Computed values

We ran rev-vdW-DF2//r2SCAN+rVV10 on the removal of one surface atom as W(g) on clean W(110) surface after uptake of 1.2 Cl atoms/nm² (in-plane supercell area: 0.85 nm2) (remark: not checked against measurements; an upper bound) and found that its removal energy (at the easiest site found, with any ligands taken from the surface) is 10.17 eV.
When the removal of one surface atom as SiBr3(g) on initially bare Si0.5Ge0.5(100), with buckled dimers (p(2×2)), after adsorbing 9.8 Br per nm² (in-plane supercell area: 1.23 nm2) is calculated with HSE06//r2SCAN+rVV10 (remark: not checked against measurements; a rebuilt layer, which a real surface needn't reach; an upper bound; one random arrangement of the alloy), the removal energy (at the easiest site found, with any ligands taken from the surface) is 1.32 eV.
When the removal of one surface atom as AlO(g) on clean Al(110) surface after uptake of 13.3 O atoms/nm² (in-plane supercell area: 0.90 nm2) is calculated with RPBE//r2SCAN+rVV10 (remark: not checked against measurements; a rebuilt layer, which a real surface needn't reach; an upper bound), the removal energy (at the easiest site found, with any ligands taken from the surface) is 6.17 eV.
When the removal of one surface atom as H2O(g) on initially bare ZrO₂(1̄11) (monoclinic phase) + 3.0 HF/nm² adsorbed (in-plane supercell area: 1.33 nm2) is calculated with RPBE//r2SCAN+rVV10 (remark: not checked against measurements; a rebuilt layer, which a real surface needn't reach; an upper bound), the removal energy (at the easiest site found, with any ligands taken from the surface) is 0.75 eV.
When the removal of one surface atom as Cu(g) on clean Cu(111) surface after uptake of 27.3 O atoms/nm² (in-plane supercell area: 0.66 nm2) is calculated with RPBE//r2SCAN+rVV10 (remark: not checked against measurements; a rebuilt layer, which a real surface needn't reach; an upper bound; its electronic state is in doubt), the removal energy (at the easiest site found, with any ligands taken from the surface) is 3.38 eV.
When the removal of one surface atom as HfBr4(g) on initially bare HfO₂(1̄11) (monoclinic phase) + 5.3 HBr/nm² adsorbed (in-plane supercell area: 1.31 nm2) is calculated with HSE06//r2SCAN+rVV10 (remark: not checked against measurements; a rebuilt layer, which a real surface needn't reach; an upper bound), the removal energy (at the easiest site found, with any ligands taken from the surface) is 3.83 eV.
We ran HSE06//r2SCAN+rVV10 on the removal of one surface atom as SiF4(g) on restructured a-SiO₂ with OH groups after adsorption of 5.5 HF molecules per nm² (in-plane supercell area: 1.45 nm2) (remark: not checked against measurements; a rebuilt layer, which a real surface needn't reach; an upper bound; one patch of a glass that a learned potential made) and found that its removal energy (at the easiest site found, with any ligands taken from the surface) is 3.31 eV.
We ran RPBE//r2SCAN+rVV10 on the removal of one surface atom as Mo(g) on clean Mo(100) surface after uptake of 7.6 S atoms/nm² (in-plane supercell area: 0.79 nm2) (remark: not checked against measurements; an upper bound; r2SCAN+rVV10's magnetism here may be an artefact) and found that its removal energy (at the easiest site found, with any ligands taken from the surface) is 5.48 eV.
When the removal of one surface atom as SiHF(g) on Si(100)-(2×1) slab with one H per dimer atom, after 0.8 HF molecules per nm² are adsorbed (in-plane supercell area: 1.18 nm2) is calculated with RPBE//r2SCAN+rVV10 (remark: not checked against measurements; a rebuilt layer, which a real surface needn't reach; an upper bound), the removal energy (at the easiest site found, with any ligands taken from the surface) is 3.23 eV.
We ran RPBE//r2SCAN+rVV10 on the removal of one surface atom as Ag(g) on initially bare Ag(100), after adsorbing 0.8 Br per nm² (1.33 nm² cell) (remark: not checked against measurements; an upper bound) and found that its removal energy (at the easiest site found, with any ligands taken from the surface) is 2.24 eV.
When the removal of one surface atom as SiF4(g) on β-Si₃N₄(101̄0) slab, initially clean, following replacement of nitrogen by fluorine (4.5 N nm⁻², 3 F for each) (in-plane supercell area: 1.32 nm2) is calculated with rev-vdW-DF2//r2SCAN+rVV10 (remark: not checked against measurements; a rebuilt layer, which a real surface needn't reach; an upper bound), the removal energy (at the easiest site found, with any ligands taken from the surface) is 5.45 eV.
We ran rev-vdW-DF2//r2SCAN+rVV10 on the removal of one surface atom as CF(g) on initially bare diamond(100), with symmetric dimers (2×1), after adsorbing 4.0 F per nm² (1.01 nm² cell) (remark: not checked against measurements; an upper bound; its electronic state is in doubt; r2SCAN+rVV10's magnetism here may be an artefact) and found that its removal energy (at the easiest site found, with any ligands taken from the surface) is 8.53 eV.
We ran RPBE//r2SCAN+rVV10 on the removal of one surface atom as ZnCl2(g) on InGaZnO₄ (amorphous, initially bare) after 2-for-1 substitution of Cl for O at 6.0 O sites per square nanometer (in-plane supercell area: 1.16 nm2) (remark: not checked against measurements; a rebuilt layer, which a real surface needn't reach; an upper bound; one patch of a glass that a learned potential made) and found that its removal energy (at the easiest site found, with any ligands taken from the surface) is 0.41 eV.
When the removal of one surface atom as GeF2(g) on F-adsorbed Ge(100) (θ = 1.6 F/nm², clean starting surface: p(2×2), buckled dimers) (in-plane supercell area: 1.28 nm2) is calculated with r2SCAN+rVV10 (remark: not checked against measurements; an upper bound), the removal energy (at the easiest site found, with any ligands taken from the surface) is 3.29 eV.
We ran rev-vdW-DF2//r2SCAN+rVV10 on the removal of one surface atom as H2O(g) on La₂O₃ (0001) facet (hexagonal phase, hydroxylated with OH, rearranged) after an areal HCl uptake of 5.0 nm⁻² (in-plane supercell area: 1.20 nm2) (remark: not checked against measurements; a rebuilt layer, which a real surface needn't reach; an upper bound) and found that its removal energy (at the easiest site found, with any ligands taken from the surface) is 1.10 eV.
When the removal of one surface atom as H2O(g) on originally adsorbate-free (101) facet of anatase TiO₂ after an uptake of 5.2 HCl per nm² (in-plane supercell area: 1.16 nm2) is calculated with rev-vdW-DF2//r2SCAN+rVV10 (remark: not checked against measurements; an upper bound), the removal energy (at the easiest site found, with any ligands taken from the surface) is 1.36 eV.
When the removal of one surface atom as PtO2(g) on clean Pt(111) surface after uptake of 11.2 O atoms/nm² (in-plane supercell area: 0.80 nm2) is calculated with rev-vdW-DF2//r2SCAN+rVV10 (remark: not checked against measurements; a rebuilt layer, which a real surface needn't reach; an upper bound), the removal energy (at the easiest site found, with any ligands taken from the surface) is 2.94 eV.
We ran r2SCAN+rVV10 on the removal of one surface atom as SiH4(g) on hydrogen-modified NiSi(010) (initially bare, 10.6 adsorbed H/nm², Pnma indexing with b as the smallest lattice constant) (in-plane supercell area: 1.13 nm2) (remark: not checked against measurements; a rebuilt layer, which a real surface needn't reach; an upper bound; the starting surface has a lower form) and found that its removal energy (at the easiest site found, with any ligands taken from the surface) is 3.59 eV.
When the removal of one surface atom as MgCl2(g) on initially bare MgO(100) surface at HCl coverage of 2.8 nm⁻² (in-plane supercell area: 1.41 nm2) is calculated with r2SCAN+rVV10 (remark: not checked against measurements; a rebuilt layer, which a real surface needn't reach; an upper bound), the removal energy (at the easiest site found, with any ligands taken from the surface) is 2.81 eV.
We ran r2SCAN+rVV10 on the removal of one surface atom as AlCl3(g) on Cl adsorbed on clean RuAl(110), coverage 12.0 nm⁻² (in-plane supercell area: 1.00 nm2) (remark: not checked against measurements; a rebuilt layer, which a real surface needn't reach; an upper bound; r2SCAN+rVV10's magnetism here may be an artefact) and found that its removal energy (at the easiest site found, with any ligands taken from the surface) is 1.09 eV.
When the removal of one surface atom as GaF3(g) on hydroxylated β-Ga2O3(010), with 5.8 terminal OH and 5.8 bridging OH per nm², after replacing 11.6 OH per nm² by F (1.37 nm² cell) is calculated with HSE06//r2SCAN+rVV10 (remark: not checked against measurements; a rebuilt layer, which a real surface needn't reach; an upper bound), the removal energy (at the easiest site found, with any ligands taken from the surface) is 4.24 eV.
We ran RPBE//r2SCAN+rVV10 on the removal of one surface atom as TiO2(g) on initially bare TiN(100) after replacing 5.6 N per nm² with O (in-plane supercell area: 0.71 nm2) (remark: not checked against measurements; an upper bound) and found that its removal energy (at the easiest site found, with any ligands taken from the surface) is 8.23 eV.
We ran r2SCAN+rVV10 on the removal of one surface atom as Ni(g) on clean Ni(111) surface after uptake of 9.6 H atoms/nm² (in-plane supercell area: 0.62 nm2) (remark: not checked against measurements; an upper bound; its electronic state is in doubt) and found that its removal energy (at the easiest site found, with any ligands taken from the surface) is 6.18 eV.
When the removal of one surface atom as AlH3(g) on H adsorbed on clean NiAl(110), coverage 13.0 nm⁻² (in-plane supercell area: 0.92 nm2) is calculated with rev-vdW-DF2//r2SCAN+rVV10 (remark: not checked against measurements; an upper bound), the removal energy (at the easiest site found, with any ligands taken from the surface) is 2.98 eV.